{"compound": "Ti2HfN2", "space_group": "Immm", "method": "SOGGA", "density of states within about 0.2 eV of the Fermi level [states/eV per atom]": 0.393}
{"compound": "AgHfSc", "space_group": "Pnma", "system": "(001)-oriented surface, thickness t = 18.1 Å", "method": "HSE06", "density of states within about 0.2 eV of the Fermi level [states/eV per atom]": 0.966}
{"compound": "Mn3CoSi", "space_group": "P213", "system": "(001) surface, 6.0 Å film", "method": "r2SCAN", "density of states within about 0.2 eV of the Fermi level [states/eV per atom]": 0.585, "spin polarisation near the Fermi level [%]": -36.52, "largest spin moment on one atom [μB]": 4.177}
{"compound": "ZrNi2Cu", "space_group": "I4/mmm", "system": "(100) surface, 3.8 Å film", "method": "r2SCAN", "density of states within about 0.2 eV of the Fermi level [states/eV per atom]": 1.041}
{"compound": "La6CSb2", "space_group": "Fm-3m", "method": "r²SCAN+D3(BJ)", "density of states within about 0.2 eV of the Fermi level [states/eV per atom]": 1.191}
{"compound": "Cu6Ag", "space_group": "Immm", "method": "vdW-DF-cx", "density of states within about 0.2 eV of the Fermi level [states/eV per atom]": 0.269}
{"compound": "VTa2NbC4", "space_group": "R-3m", "system": "(11-20) surface, 7.7 Å film", "method": "r2SCAN", "density of states within about 0.2 eV of the Fermi level [states/eV per atom]": 0.505}
{"compound": "L12 Pt3Ti", "method": "r²SCAN+SOC", "density of states within about 0.2 eV of the Fermi level [states/eV per atom]": 0.349, "mean Fermi velocity [10⁵ m/s]": 2.674}
{"compound": "Ag5La4Sr", "space_group": "P4/mmm", "system": "(110)-oriented surface, thickness t = 10.7 Å", "method": "HISS", "density of states within about 0.2 eV of the Fermi level [states/eV per atom]": 0.765}
{"compound": "NiSc", "system": "slab cut parallel to the (110) plane, ≈9 Å thick, Ni → Cu substitution at the outermost Ni sites", "method": "LDA", "density of states within about 0.2 eV of the Fermi level [states/eV per atom]": 0.964}
{"compound": "Ru2TbP2", "space_group": "I4/mmm", "method": "PBEsol", "density of states within about 0.2 eV of the Fermi level [states/eV per atom]": 1.332, "spin polarisation near the Fermi level [%]": -70.91, "largest spin moment on one atom [μB]": 5.847}
{"compound": "Pt2RhTi3", "space_group": "P4/mmm", "system": "(101)-oriented surface, thickness t = 10.9 Å", "method": "r²SCAN+SOC", "density of states within about 0.2 eV of the Fermi level [states/eV per atom]": 0.986}
{"compound": "Al3MnY3Si2", "space_group": "P-62m", "system": "(10-10)-oriented surface, thickness t = 17.7 Å", "method": "r2SCAN", "remark": "not the ground state", "density of states within about 0.2 eV of the Fermi level [states/eV per atom]": 0.415, "spin polarisation near the Fermi level [%]": -34.20, "largest spin moment on one atom [μB]": 3.044}
{"compound": "AlTaTi", "system": "slab cut parallel to the (10-10) plane, slab thickness of about 8 Å", "method": "PBEsol", "density of states within about 0.2 eV of the Fermi level [states/eV per atom]": 0.939}
{"compound": "rocksalt thorium(IV) carbide", "space_group": "Fm-3m", "system": "(001)-oriented surface, thickness t = 10.6 Å", "method": "r2SCAN", "density of states within about 0.2 eV of the Fermi level [states/eV per atom]": 0.293}
{"compound": "SrMgZnGe2", "space_group": "I-4m2", "system": "(100) surface, 8.8 Å film", "method": "r2SCAN", "density of states within about 0.2 eV of the Fermi level [states/eV per atom]": 0.317}
{"compound": "In2Rh", "space_group": "Fm-3m", "method": "r²SCAN+SOC", "density of states within about 0.2 eV of the Fermi level [states/eV per atom]": 0.495, "mean Fermi velocity [10⁵ m/s]": 8.744}
{"compound": "HfZrNb2N4", "space_group": "P3m1", "system": "(11-20) surface, 4.6 Å film", "method": "PBEsol", "density of states within about 0.2 eV of the Fermi level [states/eV per atom]": 0.696}
{"compound": "NiPdCo4", "space_group": "Amm2", "system": "(110)-oriented surface, thickness t = 5.4 Å", "method": "AM05", "density of states within about 0.2 eV of the Fermi level [states/eV per atom]": 1.225, "spin polarisation near the Fermi level [%]": -65.78, "largest spin moment on one atom [μB]": 1.876}
{"compound": "Sn2Ga3RhY3", "system": "slab cut parallel to the (10-10) plane, ~12 Å thick, indexed on the ordered crystal's axes, outermost Sn replaced by Si", "method": "optB86b-vdW", "density of states within about 0.2 eV of the Fermi level [states/eV per atom]": 0.381}
{"compound": "Fe2VSc", "space_group": "P4/mmm", "method": "vdW-DF3-opt2", "density of states within about 0.2 eV of the Fermi level [states/eV per atom]": 0.611, "shear modulus (Hill average) [GPa]": 82.88, "Young's modulus (Hill average) [GPa]": 215.4, "elastic constant C11 [GPa]": 351.8, "elastic constant C12 [GPa]": 93.26, "elastic constant C13 [GPa]": 106.7}
{"compound": "NiNb4", "space_group": "Fmmm", "method": "vdW-DF-cx", "density of states within about 0.2 eV of the Fermi level [states/eV per atom]": 1.021}
{"compound": "CeNi2Ge2", "space_group": "I4/mmm", "system": "(100) surface, 4.1 Å film", "method": "PBEsol+SOC", "density of states within about 0.2 eV of the Fermi level [states/eV per atom]": 2.096, "largest spin moment on one atom [μB]": 0.508, "largest orbital moment on one atom, in size [μB]": 0.408}
{"compound": "SrPd2GaSn", "space_group": "P4/nmm", "system": "(100) surface, 9.2 Å film", "method": "LDA", "density of states within about 0.2 eV of the Fermi level [states/eV per atom]": 0.624}